{"compound": "Ge(100)-(2×1), with one H on each dimer atom", "system": "C atom (in C4H12NSi; bonded to 3 H and C; one of 2 alike) of the adsorbed product of the step Ge-H* + SiH2(NEt2)2 → Ge-SiH2(NEt2)* + HNEt2, coverage 0.78 per nm²", "method": "HSE06 ΔSCF on r2SCAN+rVV10 geometries", "remark": "its lab check passed, but had no case like this; the product may have lower forms", "binding energy Eb of the carbon 1s level with respect to the vacuum level of the surface without adsorbates (calibrated to one measured line) [eV]": 289.48}
{"compound": "F-terminated monoclinic HfO2(001) (7.6 bridging F/nm²)", "system": "C atom (bonded to 4 F) of intact adsorbed CF4, adsorbate coverage of 0.95 per nm²", "method": "HSE06 ΔSCF on r2SCAN+rVV10 geometries", "remark": "its lab check passed, but had no case like this; one of several forms of this termination; the surface is metastable, as it has a lower form", "binding energy Eb of the carbon 1s level with respect to the vacuum level of the surface without adsorbates (calibrated to one measured line) [eV]": 301.70}
{"compound": "pristine Al(111)", "system": "C atom (in C12H10Co2O6; bonded to 3 H and C; one of 3 alike) of reacted dicobalt hexacarbonyl tert-butylacetylene (rearranged), adsorbate coverage of 0.91 per nm²", "method": "RPBE ΔSCF on r2SCAN+rVV10 geometries", "remark": "its lab check passed, but had no case like this; other products may be lower; the hole is probably overscreened in this small cell; a charge-transfer final state, so the main line may lie higher", "BE(C 1s) relative to the Fermi edge with single-line experimental calibration [eV]": 285.23}
{"compound": "pristine monoclinic ZrO2(-111)", "system": "C atom (bonded to 3 H and In, and to Zr of the surface) of intact adsorbed InMe3, adsorbate coverage of 0.75 per nm²", "method": "HSE06 ΔSCF on r2SCAN+rVV10 geometries", "remark": "its lab check passed, but had no case like this", "binding energy Eb of the carbon 1s level with respect to the vacuum level of the surface without adsorbates (calibrated to one measured line) [eV]": 288.44}
{"compound": "clean NiSi(010) surface (indexed in Pnma with b as the shortest axis)", "system": "C atom (bonded to H, 2 C and Ru; one of 5 alike) of intact adsorbed RuCp2, adsorbate coverage of 0.89 per nm²", "method": "PBEsol ΔSCF on r2SCAN+rVV10 geometries", "remark": "its lab check passed, but had no case like this; the thin slab distorts; the surface is metastable, as it has a lower form; partly dissociated, with a bond stretched by over 18%", "BE(C 1s) relative to the Fermi edge with single-line experimental calibration [eV]": 284.96}
{"compound": "Mo(110) with one threefold-site O atom per two top-layer Mo atoms (2×1 periodicity)", "system": "C atom (in C8H21N2Si; bonded to 3 H and C; one of 6 alike) of reacted SiH2(NHtBu)2 (split into C8H21N2Si (on O) and H (on Mo)), adsorbate coverage of 0.55 per nm²", "method": "RPBE ΔSCF on r2SCAN+rVV10 geometries", "remark": "its lab check passed, but had no case like this; other products may be lower", "BE(C 1s) relative to the Fermi edge with single-line experimental calibration [eV]": 284.71}
{"compound": "Ir(111) slab with a p(2×2) array of O adatoms in threefold fcc positions (¼ monolayer)", "system": "C atom (bonded to 3 H and N; one of 4 alike) of intact adsorbed SiH2(NMe2)2, adsorbate coverage of 0.98 per nm²", "method": "PBEsol ΔSCF on r2SCAN+rVV10 geometries", "remark": "its lab check passed, but had no case like this; at best metastable, as a reacted form is lower", "BE(C 1s) relative to the Fermi edge with single-line experimental calibration [eV]": 285.20}
{"compound": "adsorbate-free (100) surface of Si0.5Ge0.5 with p(2×2)-ordered tilted dimers", "system": "C atom (bonded to F and 2 C; one of 2 alike) of intact adsorbed hexafluorobutadiene, adsorbate coverage of 0.82 per nm²", "method": "HSE06 ΔSCF on r2SCAN+rVV10 geometries", "remark": "its lab check passed, but had no case like this; one random arrangement of the alloy; less sure, as electrons probably drifted into a level that the hole pulls down", "binding energy Eb of the carbon 1s level with respect to the vacuum level of the surface without adsorbates (calibrated to one measured line) [eV]": 291.97}
{"compound": "hydroxylated SnO2(110) surface of rutile carrying 4.7 terminal plus 4.7 bridging OH per nm²", "system": "C atom (in CH3Ga; bonded to 3 H and Ga) of the adsorbed product of the step O-H* + O-GaMe2* → (O)2GaMe* + CH4 (earlier: GaMe3 binds at O-H and loses Me as CH4), adsorbate coverage of 0.78 per nm²", "method": "HSE06 ΔSCF on r2SCAN+rVV10 geometries", "remark": "its lab check passed, but had no case like this; the product may have lower forms", "binding energy Eb of the carbon 1s level with respect to the vacuum level of the surface without adsorbates (calibrated to one measured line) [eV]": 289.11}
{"compound": "bare β-Ga2O3(010)", "system": "C atom (bonded to H and 2 C; one of 5 alike) of intact adsorbed aniline, coverage 0.73 per nm²", "method": "PBEsol ΔSCF on r2SCAN+rVV10 geometries", "remark": "its lab check passed, but had no case like this; the surface is metastable, as it has a lower form", "binding energy Eb of the carbon 1s level with respect to the vacuum level of the surface without adsorbates (calibrated to one measured line) [eV]": 291.02}
{"compound": "dried amorphous SiO2, with strained, exposed Si and 1.4 free OH per nm²", "system": "C atom (bonded to 2 H, O and C; one of 4 alike) of intact adsorbed Si(OEt)4, coverage 0.69 per nm²", "method": "PBEsol ΔSCF on r2SCAN+rVV10 geometries", "remark": "its lab check passed, but had no case like this; one small patch, and a learned potential made the glass; the surface is metastable, as it has a lower form; at best metastable, as a reacted form is lower", "binding energy Eb of the carbon 1s level with respect to the vacuum level of the surface without adsorbates (calibrated to one measured line) [eV]": 292.30}
{"compound": "clean anatase TiO2(101)", "system": "C atom (bonded to O and Co; one of 2 alike) of intact adsorbed CoCp(CO)2, adsorbate coverage of 0.86 per nm²", "method": "r2SCAN ΔSCF on r2SCAN+rVV10 geometries", "remark": "its lab check passed, but had no case like this; less sure, as electrons probably drifted into a level that the hole pulls down", "binding energy Eb of the carbon 1s level with respect to the vacuum level of the surface without adsorbates (calibrated to one measured line) [eV]": 292.71}
{"compound": "bare α-Al2O3(0001)", "system": "C atom (bonded to 3 H and Al, and to Al of the surface) of intact adsorbed AlMeCl2, coverage 0.73 per nm²", "method": "r2SCAN ΔSCF on r2SCAN+rVV10 geometries", "remark": "its lab check passed, but had no case like this", "binding energy Eb of the carbon 1s level with respect to the vacuum level of the surface without adsorbates (calibrated to one measured line) [eV]": 289.56}
{"compound": "GaN(0001) with 0.75 ML OH and 0.25 ML H2O together capping every top Ga atom", "system": "C atom (in C5H16NSi, which has no bond to the surface; bonded to 3 H and Si; C-Si 1.87 Å) of reacted SiMe3(NMe2) (turned into C5H16NSi (with H from the slab, with no bond to the surface)), adsorbate coverage of 0.95 per nm²", "method": "HSE06 ΔSCF on r2SCAN+rVV10 geometries", "remark": "its lab check passed, but had no case like this; the slab has an unscreened polarization field; the surface is metastable, as it has a lower form; the slab's own field lowers the top's lines by roughly 0.2 eV against the substrate's; other products may be lower", "binding energy Eb of the carbon 1s level with respect to the vacuum level of the surface without adsorbates (calibrated to one measured line) [eV]": 290.83}
{"compound": "amorphous InGaZnO4 with 6.9 OH per nm²", "system": "C atom (in a molecule with no bond to the surface; bonded to O and W; one of 6 alike) of intact adsorbed W(CO)6, coverage 0.86 per nm²", "method": "r2SCAN ΔSCF on r2SCAN+rVV10 geometries", "remark": "its lab check passed, but had no case like this; one small patch, and a learned potential made the glass; the surface is metastable, as it has a lower form", "binding energy Eb of the carbon 1s level with respect to the vacuum level of the surface without adsorbates (calibrated to one measured line) [eV]": 292.34}
{"compound": "clean (100) surface of TiN", "system": "C atom (in C4H10AlO; bonded to 3 H and Al) of the adsorbed product of the step AlMe2(OiPr) → AlMe(OiPr)* + Me*, adsorbate coverage of 0.86 per nm²", "method": "PBEsol ΔSCF on r2SCAN+rVV10 geometries", "remark": "its lab check passed, but had no case like this; the program warned about the relaxation's electronic state; the product may have lower forms; the hole is probably overscreened in this small cell", "BE(C 1s) relative to the Fermi edge with single-line experimental calibration [eV]": 284.72}
{"compound": "pristine Cu(100)", "system": "C atom (in CH3In; bonded to 3 H and In) of reacted InMe3 (split into CH3In (on Cu) and 2 × CH3 (on Cu)), adsorbate coverage of 0.99 per nm²", "method": "RPBE ΔSCF on r2SCAN+rVV10 geometries", "remark": "its lab check passed, but had no case like this; other products may be lower; a charge-transfer final state, so the main line may lie higher", "BE(C 1s) relative to the Fermi edge with single-line experimental calibration [eV]": 283.91}
{"compound": "bare β-Si3N4(0001)", "system": "C atom (bonded to H and 2 C; C-C 1.36 to 1.42 Å; one of 2 alike) of intact adsorbed HfCp(NMe2)3, coverage 0.67 per nm²", "method": "PBEsol ΔSCF on r2SCAN+rVV10 geometries", "remark": "its lab check passed, but had no case like this; the surface is metastable, as it has a lower form; partly dissociated, with a bond stretched by over 18%; at best metastable, as a reacted form is lower", "binding energy Eb of the carbon 1s level with respect to the vacuum level of the surface without adsorbates (calibrated to one measured line) [eV]": 289.95}
{"compound": "bare GaAs(110)", "system": "C atom (in C2H6N; bonded to 3 H and N; one of 2 alike) of the adsorbed product of the step Ti(NMe2)4 → Ti(NMe2)3* + NMe2*, coverage 0.74 per nm²", "method": "r2SCAN ΔSCF on r2SCAN+rVV10 geometries", "remark": "its lab check passed, but had no case like this; the product may have lower forms", "binding energy Eb of the carbon 1s level with respect to the vacuum level of the surface without adsorbates (calibrated to one measured line) [eV]": 290.03}
{"compound": "clean (10-10) surface of AlN", "system": "C atom (bonded to 2 F and C) of intact adsorbed hexafluorobutadiene, adsorbate coverage of 1.08 per nm²", "method": "PBEsol ΔSCF on r2SCAN+rVV10 geometries", "remark": "its lab check passed, but had no case like this; at best metastable, as a reacted form is lower; less sure, as electrons probably drifted into a level that the hole pulls down", "binding energy Eb of the carbon 1s level with respect to the vacuum level of the surface without adsorbates (calibrated to one measured line) [eV]": 294.56}
{"compound": "OH-terminated MgO(111) with a bridging OH density of 13.1 nm⁻²", "system": "C atom (in C5H7O2, which has no bond to the surface; bonded to O and 2 C; one of 2 alike) of reacted acetylacetone (enol) (split into C5H7O2 (with no bond to the surface) and H (on O)), adsorbate coverage of 1.09 per nm²", "method": "r2SCAN ΔSCF on r2SCAN+rVV10 geometries", "remark": "other products may be lower; less sure, as electrons probably drifted into a level that the hole pulls down", "binding energy Eb of the carbon 1s level with respect to the vacuum level of the surface without adsorbates (calibrated to one measured line) [eV]": 290.18}
{"compound": "bare C54-TiSi2(001)", "system": "C atom (bonded to 3 H and C; one of 6 alike) of intact adsorbed Ti(OiPr)4, coverage 0.64 per nm²", "method": "PBEsol ΔSCF on r2SCAN+rVV10 geometries", "remark": "its lab check passed, but had no case like this; the thin slab distorts; the surface is metastable, as it has a lower form; the hole is probably overscreened in this small cell; a charge-transfer final state, so the main line may lie higher", "BE(C 1s) relative to the Fermi edge with single-line experimental calibration [eV]": 285.29}
{"compound": "pristine Ru(0001)", "system": "C atom (bonded to 3 H and C; one of 6 alike) of intact adsorbed SiH2(NHtBu)2, adsorbate coverage of 0.63 per nm²", "method": "r2SCAN ΔSCF on r2SCAN+rVV10 geometries", "remark": "its lab check passed, but had no case like this; at best metastable, as a reacted form is lower", "BE(C 1s) relative to the Fermi edge with single-line experimental calibration [eV]": 284.74}
{"compound": "Si(100)-(2×1), with one OH and one H on each dimer, and every OH on the same side of the row", "system": "C atom (in a molecule with no bond to the surface; bonded to 3 H and C) of intact adsorbed HexSH, coverage 0.85 per nm²", "method": "PBEsol ΔSCF on r2SCAN+rVV10 geometries", "remark": "its lab check passed, but had no case like this; the surface is metastable, as it has a lower form", "binding energy Eb of the carbon 1s level with respect to the vacuum level of the surface without adsorbates (calibrated to one measured line) [eV]": 289.20}